Computed values

Calculations on Al₄AuCu (P4/mmm, tetragonal) with r²SCAN yield a bulk modulus B_0 of 112 GPa.
Calculations on Ni₄P₆SSi (R3, rhombohedral) with r²SCAN yield a bulk modulus B_0 of 151 GPa.
Calculations on LiCuAl4 (P4/mmm) with r²SCAN yield an average volume per atom of 15.3 Å³/atom.
Calculations on Cu(CO)(PF6) (P213) with r2SCAN+U+rVV10 yield a bulk modulus B_0 of 17 GPa.
With an optimally tuned hybrid (PBE-based, with a spin-orbit correction), we obtain for Ba3AlSb3 (Cmce) a computed energy difference ΔE_g between the smallest direct and fundamental band gaps using the optimally tuned (OT) hybrid of 0.00 eV.
Calculations on Al₅N₅Sc (P3m1, trigonal) with r²SCAN yield a principal plasma energy ratio ħω_p,mid/ħω_p,max of 1, a solar absorptance of a flat surface of 65 %, a luminous transmittance in daylight (200 nm film) of 2 %, a plasmonic quality factor −ε_1/ε_2 at 555 nm of 0.00, an optical reflectance for 555 nm light of 24 % and a variation of reflectance R with polarisation at 555 nm of 2 points.
Calculations on BaPdP2O7 (Pnma) with HSE yield a computed smallest direct band-gap energy E_g,dir of 2.66 eV and a computed E_g^SOC of 2.67 eV.
With Boltzmann equation in PET-OMat, on a structure that the potential relaxed and DFT didn't, we obtain for As₂BrCa₂Pr (P3̄m1, trigonal) (temperature: 300) an average κ_L at 300 K (MLIP, BTE) of 1.25 W/(m·K), a largest eigenvalue of the κ_l tensor at 300 K (MLIP + BTE) of 1.61 W/(m·K), a lowest directional lattice thermal conductivity at 300 K from the Boltzmann transport equation with a machine-learning interatomic potential of 0.55 W/(m·K), a κ_L,max/κ_L,min at 300 K (MLIP, BTE) of 2.95, a κ_L,avg (300 K, isotopically pure, BTE, MLIP) of 1.26 W/(m·K) and an average fractional linewidth Γ/ω at T = 300 K from the phonon BTE with an ML potential of 3.58 %.